Calculated properties

compound, symmetry, system, experiment, functional, remark, result
Ga₂Sr₂Zn, C2/m, "neutral missing gallium atom (9-fold site), 30-atom simulation cell, with respect to the elemental phases", -, DFT (PBEsol), -, E_f 1.15 eV
TaNbMo2, P4/mmm, "Hf substituting for Ta, 1 in 8", -, SevenNet-l3i5 (machine-learned potential), -, substitution energy 0.20 eV
AlFe₃(100) surface, I4/mmm, slab thickness = 10.0 Å, "bulk AlFe3 (Fm-3m): band gap = 0 eV (metallic, no gap)", hybrid DFT (HSE06), -, calculated band gap 0.00 eV
Hf2S3Te, C2/m, "sheet, 1 layer", -, HSE06+D3, -, mean distance to the closest neighbouring atom 2.584 Å; thickness t measured between outermost atomic centres 3.283 Å; lattice parameter a 3.708 Å; length of lattice vector b 6.388 Å
BeZnS2, Cm, -, -, HISS, -, calculated band gap 4.51 eV
Al₃GeV₁₂, Pmmm, "neutral vanadium-on-aluminum antisite defect (site 2 of 2), 32-atom simulation cell, with respect to the elemental phases", -, PET-OMAD-S (machine-learned potential), -, E_f 0.43 eV
Ni₃PtTa₈, P422, -, -, EAM (force field), -, bulk modulus B 168 GPa
Hf₂InZn(110) surface, P4/mmm, slab thickness = 6.4 Å, -, DFT (PBEsol), -, γ_surf 1.65 J/m²
Ag₄Ge₂La₃Sn₂(110) surface, C2/m, slab thickness = 19.4 Å, -, r2SCAN+SOC, -, "near-Fermi-level density of states (DOS, window half-width ≈ 0.2 eV) 0.419 states/eV per atom"
TiP2O6F2, P-3, "Si substituting for P, 1 in 6", -, r2SCAN+D3(BJ), "doubtful: the moment doesn't fit the electron count, so bands are partly filled on this k-mesh", net spin magnetic moment per cell 0.776 μ_B; largest on-site spin moment 0.047 μ_B
ordered In₀.₇₅Al₀.₁₂₅Ga₀.₁₂₅As₀.₇₅P₀.₂₅, I4/mmm, -, -, DFT (r2SCAN), -, enthalpy of formation -0.12 eV atom⁻¹
Sc3Ni7P4, C2/m, "neutral Sc vacancy (16-fold site), 28-atom cell, from the pure elements", -, r2SCAN+rVV10, -, E_f 4.18 eV